Computed values

Q: What does PET-OMat-S (machine-learned potential) give for the ScHf₅C₆ (010) surface in C2/m (14.7 Å thick film)?
A: The specific surface energy is 3.26 J m⁻².

Q: What does BEEF-vdW give for the LaAlGe₂ (001) surface in Cmcm (11.8 Å thick film)?
A: The density of states within about 0.2 eV of the Fermi energy is 0.448 states/eV per atom.

Q: What does HSE06 give for selenium-site arsenic (site 3 of 3) in Li₂Ta₂Se₃S in P3m1 (1 out of 12)?
A: The substitutional energy is 1.24 eV.

Q: What does HISS+SOC give for a (11-20) film of MgZn2P2 (about 8 Å thick (on the ordered crystal's own axes), with Be for the outermost Zn)?
A: The computed direct band gap is 2.223 eV.

Task: estimate the HSEsol result for the TaNb₂WC₄ (112̄0) surface in R3m (6.3 Å thick film).
Answer: density of states within about 0.2 eV of the Fermi energy 0.296 states/eV per atom

Q: What does HSE06 give for the PbCd₂SeTe₂ (010) surface in Cm (11.3 Å thick film)?
A: The ionisation energy is 5.30 eV.

Q: What does optB88-vdW give for Ag₂Cu in P4/mmm?
A: The density of states within about 0.4 eV of the Fermi energy is 0.267 states/eV per atom.

Task: estimate the r2SCAN result for the Ti₃Mo₂ (0001) surface in R3̄m (13.7 Å thick film).
Answer: work function 3.67 eV

Q: What does HSE06 give for MgLaYAg in P4mm (remark: doubtful: it includes the strain energy of another functional's geometry)?
A: The formation energy per atom is -0.22 eV/atom.

Q: What does vdW-DF3-opt1 give for a (111) slab of Rb₂ZrBr₆ (about 12 Å thick, orientation given in the ordered crystal's axes, with cesium in place of the outermost rubidium)?
A: The electron affinity χ is 3.57 eV.

Task: estimate the r2SCAN result for TiTa₂Si₂ in P4/mbm.
Answer: formation energy per atom -0.73 eV/atom

Task: estimate the PBEsol result for W₄Ni₉ in R3̄m.
Answer: formation energy per atom -0.05 eV/atom

Q: What does r2SCAN give for the ordered Zr₀.₅Ti₀.₅Si₂ (010) surface in P1̄ (5.0 Å thick film)?
A: The work function is 4.15 eV.

Q: What does PBEsol+SOC give for magnesium-site copper (site 2 of 2) in magnesium orthosilicate in P3̄m1 (1 out of 12)?
A: The total spin magnetic moment of the cell is 0.998 Bohr magnetons, the highest spin moment of any atom is 0.591 Bohr magnetons and the maximum absolute m_orb over all atomic sites is 0.061 Bohr magnetons.

Q: What does PBEsol+D3 give for phosphorus-site arsenic (8-fold site) in Sr₂HgP₂ in Cmc2₁ (1 out of 12) (remark: doubtful: it includes the strain energy of another functional's geometry)?
A: The substitutional energy is -0.13 eV.

Task: estimate the PET-OMat-S (machine-learned potential) result for the CsFeGaF₆ (112̄0) surface in P312 (10.8 Å thick film).
Answer: specific surface energy 0.33 J m⁻²

Q: What does PBEsol give for a neutral vacant vanadium site in VFePt₂ in P4/mmm (calculated in a cell of 32 atoms) (remark: doubtful)?
A: The density of states within about 0.4 eV of the Fermi energy is 0.765 states/eV per atom, the spin polarization P close to the Fermi level is -71.95 %, the total spin magnetic moment of the cell is 11.57 Bohr magnetons and the highest spin moment of any atom is 2.643 Bohr magnetons.

Task: estimate the PBEsol result for B₂Si₂Ge₂AsP in P4̄.
Answer: formation energy referenced to the P4̄ phases of BSiGeAs and BSiGeP 4.754 meV/atom

Task: estimate the r2SCAN result for the (11-20) surface of RbErO2 in R-3m (3.4 Å film) (remark: doubtful: the cell isn't fully relaxed).
Answer: electron affinity χ 1.23 eV

Task: estimate the r2SCAN result for the (10-10) surface of NbCu2 in P63/mmc (12.5 Å film).
Answer: work function 4.15 eV

Q: What does r2SCAN give for the SrMgPt₂Zn (100) surface in I4̄m2 (4.2 Å thick film)?
A: The work function is 3.27 eV.

Q: What does r2SCAN+rVV10 give for neutral hydrogen at an interstitial site in Hf₃VO₈ in C2/m (supercell size: 36 atoms, reference: pure elements) (remark: doubtful: it includes the strain energy of another functional's geometry)?
A: The E_form is -0.26 eV.

Task: estimate the AM05 result for zirconium-site hafnium (7-fold site) in Zr₅Sn₄ in P6₃/mcm (1 out of 20).
Answer: density of states within about 0.4 eV of the Fermi energy 0.606 states/eV per atom

Task: estimate the LDA result for a (100) slab of TaGeSb (about 7 Å thick, orientation given in the ordered crystal's axes, with niobium in place of the outermost tantalum).
Answer: work function 4.54 eV